Simulation summary

Calculations on As substituting for S (site 1 of 4) in CdHgSSe in Cm (1 in 8) with r²SCAN+D3(BJ)-ATM (remark: doubtful: it includes the strain energy of another functional's geometry) yield a substitution energy of 1.87 eV.

Calculations on Cd substituting for Fe in fcc Fe in Fm-3m (1 in 27) with AM05 (remark: doubtful: it includes the strain energy of another functional's geometry) yield a substitution energy of 1.00 eV.

With GGA-PBEsol, we obtain for Ga substituting for Au (14-fold site) in Ca3ScAu4 in P4/mmm (1 in 16) (remark: doubtful) a substitution energy of 0.66 eV.

Calculations on In substituting for Al in Y2Co3AlGe4 in P-4m2 (1 in 4) with GGA-PBEsol yield a substitution energy of 0.89 eV.

Calculations on bismuth on the tellurium site (BiTe) (next to 2 Cu and 2 Zr) in ZrCu2Te3 in No. 12 (substituted fraction x = 1/12) with r²SCAN+SOC (remark: doubtful: it includes the strain energy of another functional's geometry) yield a substitution energy of 1.69 eV.

Calculations on tantalum on the niobium site (TaNb) in CrNbN in No. 129 (substituted fraction x = 1/8) with r²SCAN yield a substitution energy of 0.02 eV.

With MS-PBEl, we obtain for V substituting for Ta in TiTaMo2 in P4/mmm (1 in 8) (remark: doubtful: it includes the strain energy of another functional's geometry) a substitution energy of 0.22 eV.

With SevenNet-0 (machine-learned potential), we obtain for hafnium on the niobium site (HfNb) (16-fold site) in NbBe3 in No. 166 (substituted fraction x = 1/12) a substitution energy of 0.30 eV.

Calculations on selenium on the antimony site (SeSb) in CdRaSbF in No. 129 (substituted fraction x = 1/8) with r²SCAN (remark: doubtful) yield a substitution energy of -0.67 eV.

Calculations on Pb substituting for Bi in Sr4GaBi in C2/c (1 in 4) with PET-OMat-S (machine-learned potential) yield a substitution energy of 0.65 eV.

Calculations on cadmium on the zinc site (CdZn) (12-fold site) in Zn6BaSi2 in No. 123 (substituted fraction x = 1/24) with HSE06 yield a substitution energy of -0.03 eV.

With HSE06, we obtain for Al substituting for Si (10-fold site) in MoSi2 in Pnma (1 in 16) a substitution energy of 0.62 eV.

Calculations on vanadium on the manganese site in SnPt9Mn2 in No. 123 (substituted fraction x = 1/4) with r²SCAN+rVV10 yield a substitution energy of -0.29 eV.

With GGA-PBEsol, we obtain for sulfur on the phosphorus site (SP) in Rh2SrP2 in No. 139 (substituted fraction x = 1/10) a substitution energy of 0.35 eV.

With MACE-MPA-0 (machine-learned potential), we obtain for silver on the mercury site (AgHg) in HgSrO2 in No. 166 (substituted fraction x = 1/7) a substitution energy of 0.61 eV.

Calculations on tin on the platinum site (SnPt) in alpha-Pt2Si (substituted fraction x = 1/16) with rev-vdW-DF2 (remark: doubtful: it includes the strain energy of another functional's geometry) yield a substitution energy of 2.93 eV.